Computed values

crystal & symmetry & system & method & calculated energy gap [eV] \\
\hline
niobium titanium oxide NbTi$_{3}$O$_{8}$ & Immm & ε$_{biax}$ = -0.5% in the (001) plane & PBE & 0.00 \\